Simulation summary

Crystal, Space group, System, Theory, Remark, Result
Ni5Al3, Cmmm, "jump of one host Ni atom into a neighboring Ni vacancy, 2.64 Å jump with fractional vector 0.03, -0.25, 0.5, from the 4e Ni site to the 4h Ni site, with the a axis shorter than b", PBEsol, not checked against measurements, migration energy E_m 1.98 eV; energy barrier for the reverse jump 1.81 eV
ZrAl, "Cmcm, No. 63", "jump of one matrix zirconium atom into an adjacent vacant zirconium site, hop length 4.08 Å, hop vector (0, 0.32, 0.5) in units of the lattice vectors a, b, c", PBEsol, not checked against measurements, migration energy E_m 3.53 eV